Crystal & Symmetry & Case & Method & Remark & Result \\
\hline
ordered Cd0.5Hg0.5S0.5Te0.5 & P3m1, No. 156 & +2% equibiaxial strain in (0001), other strain components zero & Stillinger-Weber (force field) & - & wavenumber of the lowest-lying optical phonon at the Brillouin zone centre (negative if imaginary) 55.15 cm⁻¹ \\
ordered MnNi2In0.5Ga0.5 & R-3m, No. 166 & - & DFT (LDA) & doubtful: it includes the strain energy of another functional's geometry & E_f -0.1 eV/atom \\
HfZr2TiO8 & P-42m & -0.75% uniaxial strain along [001] & SevenNet-l3i5 (machine-learned potential) & - & V/N 11 A^3/atom \\
NbMoSe4 & Cm, No. 8 & under uniaxial strain of +1.5% in the [100] direction, other dimensions fixed & GFN1-xTB (tight binding) & - & computed Eg 0.0 eV \\